Computed values

Sc3PdC (I4/mcm) by SCAN+rVV10 (remark: doubtful: it includes the strain energy of another functional's geometry) -> formation energy -0.7 eV atom⁻¹
SrCu2O3 (Pmmn), -1% [001] uniaxial strain by DFT-PBEsol -> lattice parameter a 3.913 Å, cell length b 11.44 Å, lattice parameter c 3.459 Å, mass per unit volume 5.636 g/cm³, mean nearest-neighbour (NN) spacing 2.005 Å, shortest Sr–X distance (X in the first shell) 2.604 Å
rhombohedral lanthanum orthoferrite, -2.4% (0001) biaxial strain by DFT-r2SCAN -> calculated band gap 0.0 eV
β-magnesium silicide, +2% biaxial strain in (111), no Poisson relaxation by AM05 (remark: doubtful: the gap is so narrow that the bands may be crossed or inverted) -> calculated band gap 0.1 eV; vs experimental value: unstrained Mg2Si (antifluorite, Fm-3m): band gap = 0.77 eV (0 K)
Rb2MgSiSe4 (I-42m), on the lattice of Rb2MgSiS4 by DD-RSH-CAM -> calculated band gap 4.5 eV
CdSiPAs (I2_12_12_1), lattice fixed to that of MgSiPAs by LAK -> calculated band gap 1.6 eV
Rb3SbF6 (R3) by PET-MAD-S 1.6 (machine-learned potential) -> formation energy -2.8 eV atom⁻¹
AuTlBr4 (C2/m), -0.75% (010) biaxial strain by rVV10 (remark: without LO-TO splitting) -> highest optical phonon frequency at Γ 223 cm-1
Ca2Cu3Si (R-3m) by MS2 -> calculated band gap 0.0 eV
RbO4Cl (I-42m) by DD-PBE0 -> calculated minimum direct band gap 11.02 eV
Mn2Co4In5Ga (I4/mmm) by HSEsol (remark: doubtful) -> alloy formation enthalpy from the P4/mmm parent compounds MnCo2Ga3 and MnCo2In3 20.86 meV per atom
alpha-beryllia by PET-OMAD-S (machine-learned potential) -> Tr(κ_L)/3 at 300 K 335.5 W/(m K), in-plane (⊥ c) lattice thermal conductivity at 300 K 339.1 W/(m K), c-axis component of the lattice thermal conductivity tensor at 300 K 328.3 W/(m K), mean phonon thermal conductivity κ_ph at 300 K, excluding phonon-isotope scattering 342.0 W/(m K); vs experimental value: thermal conductivity = 272 W/(m K) (300 K, 99.5% BeO), thermal conductivity = 370 W/(m K) (bromellite, in the basal plane), thermal conductivity = 260 W/(m K) (beryllia, 298 K)